| compound | functional | remark | result |
|---|---|---|---|
| Fm-3m Al(100) on I41/amd HfSiO4(101), fit 3 | r²SCAN+rVV10 with HSE06 band edges | this method failed a lab check: a barrier's change between two metals on one substrate | barrier height ΦBn 2.97 eV; barrier height ΦBp 4.32 eV |
| B13C2(0001) (R-3m)/InGaN2(010) (Pmc2_1) [wurtzite (10-10)] | r²SCAN+rVV10 with HSE06 band edges | this method failed a lab check: a barrier's change between two metals on one substrate | barrier height ΦBn -0.193 eV; barrier height ΦBp 1.79 eV |
| single-layer BiOBr in contact with Nb2CS2 | r²SCAN+rVV10 with HSE06 band edges | this method failed a lab check: a barrier's change between two contacts, against spectra | barrier height ΦBn 0.832 eV; barrier height ΦBp 2.28 eV |
| Ni3S2(10-11) (R32)/Li2O(111) (Fm-3m) | r²SCAN+rVV10 with HSE06 band edges | this method failed a lab check: a barrier's change between two metals on one substrate | barrier height ΦBn 4.37 eV; barrier height ΦBp 2.29 eV |
| Ni3Si(110) (Pm-3m)/ZnGa2O4(110) (Fd-3m) | r²SCAN+rVV10 with HSE06 band edges | this method failed a lab check: a barrier's change between two metals on one substrate | barrier height ΦBn 0.969 eV; barrier height ΦBp 3.45 eV |
| Si(111) contacted by ScSi | r²SCAN with HSE06 band edges | this method failed a lab check: a barrier's change on adding atoms | barrier height ΦBn 0.400 eV; barrier height ΦBp 0.719 eV |
| ZrSi2(001) (Cmcm)/Cu3NbS4(110) (P-43m) | r²SCAN+rVV10 with HSE06 band edges | this method failed a lab check: a barrier's change between two metals on one substrate | barrier height ΦBn 1.10 eV; barrier height ΦBp 1.47 eV |
| CoS2(100) (Pa-3)/Na3AgO2(001) (Ibam) | r²SCAN+rVV10 with HSE06 band edges | this method failed a lab check: a barrier's change between two metals on one substrate | barrier height ΦBn 1.94 eV; barrier height ΦBp 0.354 eV |
| PtSe2(0001) (P-3m1)/AlGaN2(110) (Pmc2_1) [wurtzite (10-10)] | r²SCAN+rVV10 with HSE06 band edges | this method failed a lab check: a barrier's change between two metals on one substrate | barrier height ΦBn 2.59 eV; barrier height ΦBp 1.80 eV |
| single-layer MoS2 in contact with Ti(0001) | r²SCAN+rVV10 with HSE06 band edges | the sheet didn't stay whole; this method failed a lab check: a barrier's change between two contacts, against spectra | barrier height ΦBn 0.815 eV; barrier height ΦBp 1.26 eV |
| single-layer WSe2 in contact with W(100) | r²SCAN+rVV10 with HSE06 band edges | this method failed a lab check: a barrier's change between two contacts, against spectra | barrier height ΦBn 0.691 eV; barrier height ΦBp 1.06 eV |
| amorphous ErTaO4 on 4H-SiC | r²SCAN with hybrid band edges | a learned potential made the glass; this method failed a lab check: barrier for electrons; 4f levels left out | CBO (ErTaO4 relative to 4H-SiC) 0.318 eV |
| Ta(100) (Im-3m)/MgSc2S4(100) (Fd-3m) | r²SCAN+rVV10 with HSE06 band edges | this method failed a lab check: a barrier's change between two metals on one substrate | barrier height ΦBn 0.178 eV; barrier height ΦBp 2.43 eV |
| single-layer SnSe2 in contact with Mo(100) | r²SCAN+rVV10 with HSE06 band edges | the sheet didn't stay whole; this method failed a lab check: a barrier's change between two contacts, against spectra | barrier height ΦBn 0.361 eV; barrier height ΦBp 1.07 eV |
| Cu(110) (Fm-3m)/InSe(0001) (P-6m2), coincidence cell 2 | r²SCAN+rVV10 with HSE06 band edges | this method failed a lab check: a barrier's change between two metals on one substrate | barrier height ΦBn -0.232 eV; barrier height ΦBp 1.33 eV |
| PdCoO2(0001) (R-3m)/GeO2(01-11) (P3_121), coincidence cell 3 | r²SCAN+rVV10 with HSE06 band edges | this method failed a lab check: a barrier's change between two metals on one substrate | barrier height ΦBn 1.32 eV; barrier height ΦBp 4.11 eV |